Formula	Symmetry	System	Theory	Result
C15 V2Ta	-	vanadium-site cobalt, 1 in every 16 substituted	DFT-r2SCAN	cell parameter a 7.076 Å; avg. dopant–NN distance (6 neighbors) 2.471 Å; per-atom volume change ΔV/V0 -1.088 %
Al2B5N7	C2, No. 5	nitrogen-site phosphorus (site 1 of 4), doped with 14.3% phosphorus	DFT-HSE06	cell parameter a 8.883 Å; b 3.985 Å; cell length c 6.205 Å; avg. dopant–NN distance (4 neighbors) 1.887 Å; per-atom volume change ΔV/V0 11.09 %
Y6AsN2S2	C2/m, No. 12	-	DFT-r2SCAN	cell parameter a 6.426 Å; b 11.29 Å; cell length c 6.555 Å; crystal density 5.173 g/cc; average nearest-neighbor distance ⟨dNN⟩ 2.542 Å; β (conventional cell) 109.1 deg
Sc4C3	I-43d	Sb substituting for C, 1 in 12	DFT-r2SCAN	cell parameter a 7.412 Å; avg. dopant–NN distance (4 neighbors) 2.650 Å; per-atom volume change ΔV/V0 8.857 %